Computed values

coherently strained Au on Pt(111) by r2SCAN+rVV10 (remark: this method missed its lab check on wetting; the slab's magnetism may be an artefact) → energy per atom to add monolayer 1 from the unstrained bulk metal (negative if it wets) -0.28 eV, energy per atom to add monolayer 2 from the unstrained bulk metal -0.04 eV, energy per atom to add monolayer 3 from the unstrained bulk metal 0.04 eV, change in surface energy from the first monolayer, against the bulk metal -0.67 J/m², binding energy per atom of the first monolayer against free atoms (positive if bound) 4.10 eV, energy per atom to bury the first monolayer under the substrate's top layer 0.29 eV
octafluorocyclobutane adsorbed on bare Mo(110), coverage 0.89 per nm², intact by r2SCAN+rVV10 → net Bader charge on the adsorbate -0.12 e, work function change on adsorption -0.27 eV
amorphous InGaZnO_x (In/Ga/Zn molar ratio 1/1/2), Zn atom (bonded to 3 O at 1.82 to 2.04 Å), defect-free, melt-quenched sample 4 by r2SCAN with semicore states (remark: such values missed their lab check; a learned potential made the glass) → quadrupole coupling C_Q of ⁶⁷Zn 49.6 MHz
EtNH2 adsorbed on α-cristobalite SiO2(101) with 4.9 single silanols per nm², not dissociated, surface concentration 0.61E14 cm-2 by r2SCAN+rVV10 → deformation energy of the surface 0.42 eV, deformation energy of the adsorbate 0.01 eV, interaction energy of the deformed adsorbate and surface -1.35 eV, nonlocal dispersion term of the adsorption energy -0.19 eV
gaseous NbF5(CO) by PBE0-D3(BJ) → dipole moment 1.69 D, HOMO energy -11.63 eV, theoretical HOMO-LUMO gap 8.66 eV, zero-point energy 48.9 kJ/mol, standard entropy at 298 K 404 J/(mol K), harmonic wavenumber of the strongest infrared band 693 cm-1
diamond cubic elemental silicon, substitutional aluminum paired with interstitial nickel, charge 0, spin 1/2, about Cs symmetry, nucleus: Si with 1 Ni at 2.31 Å, 3 Si at 2.34 to 2.37 Å and 1 Al at 2.56 Å, 2.31 Å from the atom with the most spin, mean of 2 alike by DD-PBE0 on HSE06 geometries → net spin on the atom (in its Voronoi cell) 0.085 electrons
reaction Sc(Me-amd)Cp2* + H* → ScCp2* + HMe-amd* on Al/Sc-terminated Al3Sc(111), HMe-amd: N,N'-dimethylacetamidine, Me-amd: N,N'-dimethylacetamidinate by optB88-vdW//rev-vdW-DF2 (remark: this method puts whole depositions too far uphill) → reaction energy (each species adsorbed separately) 0.16 eV
amorphous InGaZnO_x (In/Ga/Zn molar ratio 1/2/1), O atom (bonded to 1 In, 1 Ga and 1 Zn; 2.76 Å from the defect) at an O vacancy (charge 0; the missing O was bonded to 3 In; nearest metals In at 1.8 Å, In at 2.0 Å, In at 2.6 Å, Ga at 3.4 Å and Ga at 4.0 Å) by HSE06 on r2SCAN geometries (remark: such values missed their lab check; a learned potential made the glass; includes a lasting rearrangement of the glass) → quadrupole coupling C_Q of ¹⁷O 6.35 MHz
sodium adatom on freestanding polycrystalline-type graphene with a 21.8° tilt grain boundary of pentagon-heptagon (5-7) dislocations, as adsorbed by r2SCAN+rVV10 → Bader charge of Na 0.92 e, shortest Na-C distance 2.58 Å
aqueous conversion of [Zr(H2O)8]⁴⁺ (square antiprismatic, singlet) to [Zr(H2O)9]⁴⁺ (tricapped trigonal prismatic, singlet), equation balanced using liquid H2O by PBE0-D3(BJ)/SMD//B3LYP-D4 with no outer waters (remark: not checked against measurements) → standard Gibbs energy change at 25 °C 33.4 kJ/mol
LaRh3Si2 (space group P6/mmm) by DFT-r2SCAN (remark: not checked against measurements; the lattice has imaginary phonons at 295 K in one or more functionals) → ballistic conductance per area (across the (0001) plane) 0.673 ×10¹⁵ S/m², ballistic conductance per area (across the (10-10) plane) 0.238 ×10¹⁵ S/m², ballistic conductance per area (across the (11-20) plane) 0.239 ×10¹⁵ S/m², ballistic conductance per area (across the (10-11) plane) 0.570 ×10¹⁵ S/m², ballistic conductance per area (mean over all planes) 0.422 ×10¹⁵ S/m²
sphalerite-type AlN with B occupying 20.8% of the cation sublattice, zero pressure, one Al38B10N48 SQS by DFT-PBEsol (remark: not checked against measurements) → lattice constant a 4.224 Å
α-AlF3(01-12) at its sixfold site, ligand transfer F* + Hacac → acac* + HF, which hands acac to a top Al atom (originally bonded to 6 F), 1.92 nm² cell by r2SCAN+rVV10 → Bader charge of the reacting Al atom at the transition state 2.67 e, Bader charge of the reacting F atom at the transition state -0.79 e, Bader charge of the reacting H atom at the transition state 0.72 e
amorphous InGaZnO_x (In/Ga/Zn molar ratio 3/1/2), In atom (bonded to 5 O; 3.84 Å from the defect) at interstitial H (charge -1; as a hydroxyl; nearest metals In at 2.6 Å, In at 2.6 Å, Ga at 2.7 Å, Zn at 2.8 Å and In at 3.1 Å) by LAK on r2SCAN geometries (remark: such values missed their lab check, which had only other elements; a learned potential made the glass; it may ionize in a larger cell; metals trap two of the electrons, and in HSE06 such forms are almost never as stable as charge +1) → quadrupole coupling C_Q of ¹¹⁵In 114 MHz
CoCl2* + H* → CoCl* + HCl* on Si-terminated CoSi2(111) by rev-vdW-DF2 (remark: this method missed its lab check; the saddle is only one stage's, and another may be higher; DFT didn't follow the whole path) → activation barrier from the separately adsorbed reactants 1.07 eV
rutile GeO2 (space group P42/mnm), Ga migration by the interstitial mechanism, path: the lowest for long-range travel along one line, charge +3 by DFT-r2SCAN (remark: a rival form or path lies close; not checked against measurements) → migration barrier at a hydrostatic volume change of -1.5% 0.369 eV, migration barrier at a hydrostatic volume change of +1.5% 0.390 eV, migration barrier at -2% biaxial strain in the (001) plane 0.457 eV, migration barrier at +2% biaxial strain in the (001) plane 0.163 eV, migration barrier at -1% strain under uniaxial stress along [100] in the most favourable orientation 0.546 eV, migration barrier at +1% strain under uniaxial stress along [100] in the most favourable orientation 0.500 eV
the reaction H2O* → OH* + H* on Rh(111) precovered with 7.9 O per nm², 1.01 nm² cell by harmonic transition-state theory on RPBE//rev-vdW-DF2 (remark: the layer rearranges into a higher form than its reference, and a lower one may exist; the barrier may be too high, as the path starts above the reactants' lowest state; the search may have missed a lower arrangement of the layer) → log10 of the forward rate constant in s⁻¹ (200 °C) -7.6, log10 of the forward rate constant in s⁻¹ (300 °C) -4.0, log10 of the forward rate constant in s⁻¹ (400 °C) -1.5, log10 of the backward rate constant in s⁻¹ (300 °C, per site at unit coverages) 6.3
a-InGaZnO (In:Ga:Zn = 2:1:2) with one O atom replaced by Cl, O site with Zn–O = 2.01 Å and In–O = 2.08, 2.19, 2.24 Å before defect formation by HSE06 (relaxed in HSE06) (remark: a learned potential made the glass; not checked against measurements; one site in one model; the ion has left its site, so it's more like an interstitial near a neutral vacancy) → transition level below conduction band (+1/-1) -0.44 eV
SiCH3(ads) → CH3(ads) + Si(ads) on Si-terminated TaSi2(10-12) by r2SCAN+rVV10//rev-vdW-DF2 (remark: the same calculation in rev-vdW-DF2 missed its lab check) → activation barrier from the adsorbed reactant 1.75 eV
the gas-phase dissociation Hf(vinyl)(OMe)3 → Hf(vinyl)(OMe)2 + OCH3 by PBE0-D3(BJ)//ωB97X-D3(BJ) (remark: not checked against measurements) → bond dissociation energy at 0 K 5.06 eV
the gas-phase dissociation IrH(chd)⁺ → Ir(chd)⁺ + H, chd: 1,3-cyclohexadiene by ωB97M-V//ωB97X-D3(BJ) (remark: not checked against measurements) → dissociation energy at 0 K 2.24 eV
hydroxyl-terminated hexagonal La2O3(0001) with a surface OH density of 10.0 nm⁻², reaction O-H* + O-Hf(NMe2)3* → (O)2Hf(NMe2)2* + HNMe2 (later ligand exchange; following O-H* + Hf(NMe2)4 → O-Hf(NMe2)3* + HNMe2; the grafted Hf is bonded to one O and two OH of the surface), 1.20 nm² supercell by transition-state theory on RPBE//r2SCAN+rVV10 (remark: r2SCAN+rVV10 missed its lab check on barriers) → log10 of the rate constant of crossing the barrier in s⁻¹ (100 °C) 11.5, log10 of the rate constant of crossing the barrier in s⁻¹ (200 °C) 11.8, log10 of the rate constant of crossing the barrier in s⁻¹ (300 °C) 11.9, log10 of the rate constant of crossing the barrier in s⁻¹ (400 °C) 12.0
electron-attachment-induced cleavage of vapor-phase WF2Cl3 into neutral WFCl3 and the atomic fluorine anion by B2GP-PLYP-D3(BJ)//ωB97X-D3(BJ) (remark: not checked against measurements) → thermochemical threshold energy at 0 K 1.26 eV
bcc elemental iron (space group Im-3m), iron vacancy by RPBE (remark: this method missed its lab check) → change in formation energy at a hydrostatic volume change of -1.5% -36 meV, change in formation energy at a hydrostatic volume change of +1.5% 15 meV, change in formation energy at -2% biaxial strain in the (110) plane -93 meV, change in formation energy at +2% biaxial strain in the (110) plane -12 meV, change in formation energy at -1% strain under uniaxial stress along [100] -9 meV, change in formation energy at +1% strain under uniaxial stress along [100] 2 meV
aqueous cleavage of the Si-Si bond of SiH(OH)-SiH2 in the ring SiH(OH)(SiH2)4 (a cluster model of amorphous silicon) by HF, 3 added explicit waters, c(etchant) = 1 mol/L, along the associative path by LC-ωPBE-D3(BJ)/SMD//B3LYP-D4 (remark: this method missed its lab check) → Gibbs energy barrier at 25 °C (largest rise from the reactants or any minimum reached first) 87.3 kJ/mol, log10 of the Eyring rate per bond in s⁻¹ (25 °C, 1 mol/L of etchant) -2.5
HfO2/SiO2 on Si(110), Si dangling bond (backed by three Si, a centre of the Pb family) near the interface, 0.9 Å into the Si from interface 1, the upper (110) face of Si against SiO2 by TASK (remark: one site in one model; the same calculation in HSE06 failed its lab check) → effective correlation energy U (charge 0) 1.06 eV
amorphous InGaZnO_x (In/Ga/Zn molar ratio 4/2/3), O atom (bonded to 2 In, 1 Ga and 1 Zn at 1.93 to 2.18 Å), defect-free, melt-quenched sample 6 by LAK on r2SCAN geometries (remark: such values missed their lab check; a learned potential made the glass) → quadrupole coupling C_Q of ¹⁷O 3.06 MHz
the gas-phase dissociation GaMe(nPr)⁻ → Ga(nPr) + CH3⁻ by ωB97M-V//ωB97X-D3(BJ) (remark: not checked against measurements) → dissociation energy at 0 K 2.41 eV
amorphous InGaZnO4 quenched at 270 K/ps, O atom (bonded to 1 In and 3 Zn; to 2 In and 2 Zn without the defect; 3.21 Å from the defect) at an O vacancy holding two H (charge 0; as two H on metals; the missing O was bonded to 1 In, 1 Ga and 2 Zn; nearest metals Ga at 1.9 Å, Zn at 2.1 Å, Zn at 3.1 Å, In at 3.3 Å and In at 3.4 Å) by DFT-r2SCAN (remark: such values missed their lab check; a learned potential made the glass; includes a lasting rearrangement of the glass) → quadrupole coupling C_Q of ¹⁷O 1.81 MHz, field-gradient asymmetry η 0.74
amorphous Si3N4 with 4.3 NH2 and 4.3 NH per nm², reaction Mo(CO)6 → Mo(CO)5* + CO at a full inhibitor layer of benzotriazole (bound by benzotriazole + NH2* → C6H4N3* + NH3; 3.4 per nm²), less one molecule per cell,, 1.16 nm² cell by ωB97M-V//r2SCAN+rVV10 (remark: not checked against measurements; its edge-sharing tetrahedra may be unusually reactive; one patch of a glass that a learned potential made; the slab has a lower form) → transition-state energy (relative to the separated reactants) 0.76 eV, activation barrier (from the adsorbed state) 1.54 eV, shift of the transition-state energy by the inhibitor (inhibited less uninhibited surface, each at its best site) 0.19 eV, reaction energy (from the separated reactants to the adsorbed products) 0.29 eV, reaction energy (from the separated reactants to the separated products) 0.00 eV
B-doped wurtzite Al0.67Sc0.33N with B on 16.7% of cation sites, (0001)-oriented film at -3% epitaxial strain, biaxial, one Al24Sc16B8N48 special quasirandom structure, uniform switching through the hexagonal layered (h-BN-type) phase by DFT-PBEsol (remark: the same calculation in r2SCAN+rVV10 missed its lab check; real films switch at far lower fields) → intrinsic coercive field from the path's steepest slope (forward) 29.9 MV/cm, intrinsic coercive field from the path's steepest slope (backward) 28.5 MV/cm
pristine Cu(111), reaction Et2S2 → C2H5S* + C2H5S* (Et2S2 = diethyl disulfide), surface cell area 0.88 nm² by rev-vdW-DF2//r2SCAN+rVV10 (remark: r2SCAN+rVV10 missed its lab check on barriers; crowded by its periodic images) → activation barrier (from the adsorbed state) 0.16 eV, transition-state energy (relative to the separated reactants) -0.97 eV